formula	space group	system	theory	remark	result
monoclinic ZrO2	P21/c, #14	La_Zr–Sr_Zr complex	DFT (r2SCAN)	the host may rearrange around La_Zr–Sr_Zr(-1)	(-/3-) CTL above the VBM 0.99 eV
NaBeAs	P63/mmc	(11-24) surface, ending in NaBeAs over NaBeAs, from the bulk band edges	hybrid DFT (HSE06)	-	ionization potential 4.74 eV